r2SCAN predicts that VNiPt(010) surface (No. 40) has a surface energy γ of 2.1 J/m².
r2SCAN+rVV10 gives Ti13Se8S18(0001) surface (No. 147) a surface energy γ of 0.2 J/m².
r2SCAN+rVV10 gives YSi3(0001) surface (No. 166) a surface energy γ of 0.8 J/m².
r2SCAN+rVV10 predicts that BaSi7P10(001) surface (No. 1) has a surface energy γ of 1.0 J/m².
r2SCAN+U predicts that Ni6In2O9(2-1-16) surface (No. 148) has a surface energy γ of 1.0 J/m².
r2SCAN predicts that Ba3V2O8(01-15) surface (No. 166) has a surface energy γ of 0.6 J/m².
r2SCAN predicts that the (001) surface of Ni25RhPd5AuGe30BAs (Pm) (no spin) has a surface energy γ of 1.3 J/m².
PBEsol predicts that the (112) surface of Ca2NiSi3 (Fddd) (no spin) has a surface energy γ of 1.1 J/m².
r2SCAN predicts that Sc2W5B7(010) surface (No. 63) has a surface energy γ of 3.3 J/m².
r2SCAN gives Ti4NbOs(110) surface (No. 12) a surface energy γ of 2.2 J/m².
r2SCAN+rVV10 gives the (01-12) surface of PtSnI6 (R-3) a surface energy γ of 0.2 J/m².
r2SCAN predicts that BaMg2Si2(112) surface (No. 139) has a surface energy γ of 0.8 J/m².
PBEsol predicts that the (20-1) surface of Y3BiO3 (C2/m) has a surface energy γ of 1.0 J/m².
r2SCAN gives Co2Ir3(112) surface (No. 12) a surface energy γ of 2.3 J/m².
r2SCAN predicts that the (10-12) surface of ScRe3N6 (P6322) has a surface energy γ of 2.2 J/m².
r2SCAN predicts that the (01-15) surface of SrCaAlTaO6 (R3) has a surface energy γ of 1.4 J/m².
r2SCAN gives MgCrO4(10-11) surface (No. 152) (nonmagnetic calculation) a surface energy γ of 0.4 J/m².
r2SCAN gives the (10-11) surface of Tb2Ir3Si (P63/mmc) a surface energy γ of 1.7 J/m².
r2SCAN+rVV10 gives Ac2OsN3(101) surface (No. 71) a surface energy γ of 1.5 J/m².
r2SCAN predicts that TlMgB5O10(11-1) surface (No. 14) has a surface energy γ of 0.9 J/m².
r2SCAN gives TaWC2(20-23) surface (No. 194) a surface energy γ of 2.1 J/m².
r2SCAN gives CuMgAlO3(11-20) surface (No. 160) a surface energy γ of 1.5 J/m².
r2SCAN predicts that FeNi15Cu4(001) surface (No. 85) has a surface energy γ of 1.8 J/m².
r2SCAN gives RbNaTlGaF6(100) surface (No. 216) a surface energy γ of 0.5 J/m².